Computed values

A C atom (bonded to 3 H and O; one of 3 alike) of intact adsorbed Al(OMe)3 on OH-terminated α-cristobalite SiO₂(101) bearing 4.9 single Si–OH groups per square nanometer (coverage 0.61 per nm²) was studied in r2SCAN ΔSCF on r2SCAN+rVV10 geometries (remark: its lab check passed, but had no case like this), where its carbon 1s ionisation energy referred to the adsorbate-free surface's vacuum level after calibration against a single measured line equals 291.80 eV.
Within RPBE ΔSCF on r2SCAN+rVV10 geometries, a C atom (bonded to H, N and C; one of 2 alike) of intact adsorbed pyridine on Ru(0001), with a quarter layer of O in hcp hollows (2×2) (coverage 0.99 per nm²) (remark: its lab check passed, but had no case like this) is found to have a C 1s core-level binding energy (CLBE, Fermi-level reference, aligned to one measured peak) of 284.92 eV.
A C atom (bonded to H and 2 C; one of 3 alike) of intact adsorbed aniline on clean Si(100)-p(2×2) surface with asymmetric dimers (coverage 0.85 per nm²) was studied in HSE06 ΔSCF on r2SCAN+rVV10 geometries (remark: less sure, as electrons probably drifted into a level that the hole pulls down), where its carbon 1s ionisation energy referred to the adsorbate-free surface's vacuum level after calibration against a single measured line equals 289.61 eV.
A C atom (bonded to O and 2 C) of intact adsorbed acetone on 0.5 ML O(3-fold hollow)/Mo(110)-(2×1) (coverage 0.89 per nm²) was studied in PBEsol ΔSCF on r2SCAN+rVV10 geometries, where its C 1s core-level binding energy (CLBE, Fermi-level reference, aligned to one measured peak) equals 285.66 eV.
A C atom (in C3H7Cl2Si; bonded to 2 H, C and Si) of the adsorbed product of the step O-H* + Si(nPr)Cl3 → O-Si(nPr)Cl2* + HCl on hydroxylated m-HfO₂(1̄11) with terminal and bridging OH coverages of 2.3 and 2.3 nm⁻² (coverage 0.76 per nm²) was studied in PBEsol ΔSCF on r2SCAN+rVV10 geometries (remark: its lab check passed, but had no case like this; the product may have lower forms), where its carbon 1s ionisation energy referred to the adsorbate-free surface's vacuum level after calibration against a single measured line equals 288.59 eV.
A C atom (bonded to O and Mo, and to O of the surface) of intact adsorbed Mo(CO)6 on (111) surface of iridium with 25% of its fcc hollows occupied by oxygen in a 2×2 superstructure (coverage 0.98 per nm²) was studied in RPBE ΔSCF on r2SCAN+rVV10 geometries (remark: its lab check passed, but had no case like this; partly dissociated, with a bond stretched by over 18%; at best metastable, as a reacted form is lower; a bond of the surface opens), where its C 1s core-level binding energy (CLBE, Fermi-level reference, aligned to one measured peak) equals 286.65 eV.